Computed values

When intact adsorbed HCl on clean β-Si3N4(10-10) slab (adsorbate coverage of 0.76 per nm²) is calculated with r²SCAN on r²SCAN+rVV10 geometries (remark: at best metastable, as a reacted form is lower), the E_vac(with adsorbate) − E_vac(without adsorbate) is -0.62 eV. When interstitial W in monoclinic HfO2 [P21/c] (net spin 0 μB at charge 0 and 1 μB at charge -1) is calculated with HISS (remark: the spin is unsure; a lower electronic state was found; from an extrapolated curve; such barriers missed their lab check, and real ones can be far lower), the activation barrier for capture of an electron at charge 0, Marcus model is 0.07 eV. We ran r²SCAN+rVV10 on zinc blende AlN with B on 16.7% of the cation sites and Lu on 16.7% of the cation sites (stress-free, one quasi-random Al32B8Lu8N48 cell) (remark: not checked against measurements) and found that its unit-cell parameter a is 4.399 Å. We ran DD-r²SCAN on S on C's site next to a vacancy of Si in 4H-SiC [P63mc] (on the hexagonal site of Si and the quasi-cubic site of C, net spin 1 μB at charge +1 and 2 μB at charge 0) (remark: the spin is unsure; may be a broken-symmetry spin state; such values missed their lab check) and found that its Eem for electron capture at q = +1 (vertical, if radiative) is 1.64 eV, its vertical photoionization energy for electron emission from charge state 0 is 2.38 eV, its vertical PL energy, valence band hole captured by the defect at q = 0 is 1.12 eV and its Franck-Condon photoionization energy for hole release from charge +1 is 1.86 eV. When an O vacancy with added NH near the interface of Al2O3 on cation-terminated In0.5Ga0.5As(001) (0.1 Å beneath interface 1 in In0.5Ga0.5As, upper cation-terminated (001) In0.5Ga0.5As–Al2O3 interface) is calculated with r²SCAN (remark: one site in one model; includes a wider rearrangement of the stack; not checked against measurements), the passivation reaction energy (negative if exothermic) exchanging atoms with N2 molecules and H2 molecules at a Fermi level at mid-gap of In0.5Ga0.5As is -0.80 eV and the passivation reaction energy (negative if exothermic) from NH3, releasing H2 (Fermi level at mid-gap of In0.5Ga0.5As) is 0.19 eV. When gaseous Mn(OH)(Me-amd) (name: (N,N'-dimethylacetamidinato)(hydroxo)manganese) is calculated with ωB97M-V//ωB97X-D3(BJ) (remark: not checked against measurements), the adiabatic ionization energy (AIE) is 7.27 eV. We ran r²SCAN on an In atom (bonded to 6 O; to 5 O without the defect; 3.57 Å from the defect) at interstitial H (charge -1; as H on metal; nearest metals In at 1.9 Å, In at 2.0 Å, Zn at 2.3 Å, Zn at 2.8 Å and In at 3.2 Å) in a-In–Ga–Zn–O with cation ratio In:Ga:Zn = 3:1:2 (remark: such values missed their lab check, which had only other elements; a learned potential made the glass; usually not the lowest form at this charge) and found that its nuclear quadrupole interaction constant C_Q(¹¹⁵In) is -358 MHz and its EFG asymmetry parameter η is 0.69. We ran r²SCAN+rVV10 on the reaction O-SiMe3* + Ti(OiPr)4 → O-Ti(OiPr)3* + SiMe3(OiPr) (inhibitor's displacement; following O-H* + SiMe3(NMe2) → O-SiMe3* + HNMe2; the grafted Si is bonded to one O of the surface) on hydroxylated α-cristobalite SiO2(101) with 4.9 single silanols per nm² (1.63 nm² slab cell) and found that its transition-state Bader charge of the reacting Si atom is 3.01 e and its transition-state Bader charge of the reacting Ti atom is 2.25 e. We ran r²SCAN ΔSCF on r²SCAN+rVV10 geometries on a surface Zr atom (bonded to 6 O, and to Cl of the adsorbate; 1.3 Å below the adsorbate-free surface's top heavy atom; one of 4 alike) beside reacted GeCl4 (split into Cl3Ge (on O and Zr) and Cl (on Zr)) on bare, unpassivated (-111) surface of the monoclinic polymorph of ZrO2 (adsorbate coverage of 0.75 per nm²) (remark: its lab check passed, but had no case like this; its calibration, in a metal, may not carry over; other products may be lower; less sure for a transition metal in a compound) and found that its Zr 3d5/2 binding energy (referenced to the vacuum level of the adsorbate-free surface, calibrated to one measured line) is 186.79 eV. We ran r²SCAN on a Ga atom (bonded to 5 O at 1.84 to 2.11 Å) in a-In–Ga–Zn–O with cation ratio In:Ga:Zn = 1:4:1 (quenched structure 6, no defects) (remark: such values missed their lab check; a learned potential made the glass) and found that its ⁷¹Ga quadrupolar coupling constant C_Q is 19.7 MHz and its EFG asymmetry parameter η is 0.34. We ran ωB97M-V//ωB97X-D3(BJ) on the reaction of ScBr3 with Si2Cl6 to form Sc(SiCl3)Br2 and SiBrCl3 in the gas phase (remark: not checked against measurements) and found that its enthalpy of activation at 298 K (singlet pathway, from separated reactants) is 68.1 kJ mol⁻¹. We ran optB88-vdW//rev-vdW-DF2 on the reaction N2O* → N2* + O* on Rh(111) precovered with 1.3 hfac per nm² (1.57 nm² cell, hfac: hexafluoroacetylacetonate) (remark: the same calculation in rev-vdW-DF2 missed its lab check on clean surfaces' barriers; the clean surface's cell may differ in width) and found that its TS energy shift, covered minus clean surface, gas-referenced is -0.03 eV. When an In atom (bonded to 5 O; 3.70 Å from the defect) at an O vacancy (charge 0; the missing O was bonded to 1 In, 1 Ga and 1 Zn; nearest metals Zn at 1.6 Å, Ga at 1.6 Å, In at 2.2 Å, Ga at 3.2 Å and Ga at 3.7 Å) in a-In–Ga–Zn–O with cation ratio In:Ga:Zn = 3:2:1 is calculated with r²SCAN (remark: not checked against measurements; a learned potential made the glass; with the core hole its sign may differ), the ΔEB(In 1s, initial state) with respect to the pristine-film In average is 0.14 eV and the initial-state In 1s core-level binding energy shift relative to the same atom in the defect-free structure is 0.07 eV. When gaseous Mg(tBu)2⁺ (doublet, cation of: bis(tert-butyl)magnesium) is calculated with ωB97X-D3(BJ), the shortest Mg–C bond length (central atom to ligand) is 2.116 Å, the max. central atom-ligand distance d(Mg-C) is 2.265 Å and the angle between two Mg–C bonds is 178 deg. We ran r²SCAN+rVV10 on the reaction Ti-O + CH3OH → Ti-OCH3 + H-O of one molecule with one Ti-O bond in TiO2 (amorphous) (one bond chosen as representative, 1.96 Å long, coordination 6 O at the attacked Ti and 3 Ti at the leaving O, angles to the bond at that O 99° and 102°) (remark: barely checked against measurements; a learned potential made the glass; other bonds change too; probably about 0.2 eV too low, to judge by coupled cluster on molecules; the search is unsure in glasses with a metal; includes the molecule's move from another atom, where it may react more easily; the attacked bond doesn't fully break) and found that its activation energy relative to the molecule's lowest-energy state next to the bond is 3.75 eV. We ran RPBE//rev-vdW-DF2 on the reaction SiBr2Cl2* → SiBrCl2* + Br* on Si-terminated HfSi(210) (axes b < c < a) (remark: the reactant is unbound in this method, so this means little) and found that its forward activation barrier from the adsorbed reactant is 0.30 eV. When the NH3-promoted aqueous-phase hydrolysis of the Si-O linkage in the Si(OH)F2-OSi(OH)3 cluster representing SiO2 (3 additional explicit water molecules, 1 M etchant, associative mechanism) is calculated with LC-ωPBE-D3(BJ)/SMD//B3LYP-D4 (remark: this method missed its lab check), the Gibbs free energy barrier at 25 °C (largest rise from the reactants or any preceding minimum) is 57.7 kJ mol⁻¹ and the log10 of the per-bond transition state theory rate in s⁻¹ at 25 °C in 1 M etchant is 2.7. We ran HSE on Pd in an interstitial position (Pd_i) in luzonite AlGa3As4 [P-43m] (ordered alloy, chemical potentials referenced to the elemental phases) (remark: a lower state may be missing; a hybrid suits this metal reservoir poorly; not checked against measurements) and found that its defect formation energy at mid-gap is 0.79 eV, its defect charge state q (EF at midgap) is 0.00 e, its defect formation energy at the valence band maximum (q = +1) is 0.71 eV and its defect formation energy at the valence band maximum (q = 0) is 0.79 eV. When polar orthorhombic (Pca21) ZrO2 with Zn on 6.25% of the cation sites and Mo on 6.25% of the cation sites (zero stress, single Zr28Zn2Mo2O64 SQS, lowest-energy unconstrained switching path found, 32 f.u. reversed) is calculated with HSE06 on r²SCAN+rVV10 geometries (remark: the saddle is unconfirmed), the calculated energy gap (at the transition state) is 3.55 eV. When a surface Al atom (bonded to 3 O, and to O of the adsorbate; 0.3 Å above the adsorbate-free surface's top heavy atom) beside intact adsorbed COS on bare α-Al2O3(0001) (coverage 0.73 per nm²) is calculated with PBEsol ΔSCF on r²SCAN+rVV10 geometries (remark: its lab check passed, but had no case like this; its calibration, in a metal, may not carry over), the Al 2p3/2 binding energy (referenced to the vacuum level of the adsorbate-free surface, calibrated to one measured line) is 78.78 eV. When Sn/Ni(100), single adatom at a close-packed step is calculated with RPBE (remark: the same calculation in r2SCAN+rVV10 missed its lab check on barriers), the upper-terrace diffusion barrier (hopping) is 0.451 eV, the activation energy for adatom hopping along the foot of the step is 0.272 eV, the energy barrier for an adatom at the upper step edge to hop down to the lower terrace is 0.736 eV, the EES (hopping), descent saddle relative to terrace saddle is 0.353 eV, the interlayer diffusion barrier by the exchange (push-out) mechanism, from the upper step edge is 0.838 eV and the ΔEES for the exchange mechanism, ETS(descent) − ETS(terrace) is 0.456 eV. We ran ωB97X-D3(BJ) on the transition state of the gas-phase ligand exchange Mo(C2H5)Cl3 + Zn(C2H5)2 → Mo(C2H5)2Cl2 + Zn(C2H5)Cl (triplet path) and found that its Mo···Cl separation in the bond undergoing cleavage is 2.37 Å, its Mo–Cl Mayer BO (bond being broken) is 0.89, its Zn···C separation in the bond undergoing cleavage is 2.05 Å, its Zn–C Mayer BO (bond being broken) is 0.68, its length of the forming Mo–C bond is 2.55 Å and its Mayer bond order of the forming Mo-C bond is 0.34. When CH2CN* dissociation into CH2* and CN* on the Ni/Si-terminated NiSi(111) surface is calculated with harmonic transition-state theory on r²SCAN+rVV10//rev-vdW-DF2 (remark: the same calculation in rev-vdW-DF2 missed its lab check on barriers), the log10 of the reverse rate coefficient in s⁻¹ per surface site at 300 °C, for unit coverages of the reacting species is -2.3. When the reaction Sc(CH3C(O)CHC(CH2)O)(acac)2* → Sc(acac)2* + CH3C(O)CHC(CH2)O* on Sc/Si-terminated ScSi(010) (axes c < a < b) (acac: acetylacetonate) is calculated with r²SCAN+rVV10//rev-vdW-DF2 (remark: this method puts whole depositions too far uphill), the reaction energy at infinite separation of the adsorbed species is -0.99 eV.